formula; system; theory; remark; result
isolated Sb atom adsorbed on the basal plane of single-layer 1T-SnS2; -; rev-vdW-DF2; the same calculation in r2SCAN+rVV10 missed its lab check on barriers; lowest hopping diffusion barrier 0.200 eV
hydroxyl-terminated α-Al2O3(0001) (15.3 μ-OH/nm²); "band of the bend of CH bonded to two C (mixed with the skeletal bend at C bonded to two C and Si; the 8th highest in wavenumber of 9 such; one mode per cell) at the reacting site after the step O-H* + SiPh(OMe)3 → O-SiPh(OMe)2* + MeOH, 1.4 nm² cell"; PBEsol; "not checked against measurements; the product may have lower forms; rough, from few k-points"; IR intensity per cell summed over both in-plane directions 9.7 km/mol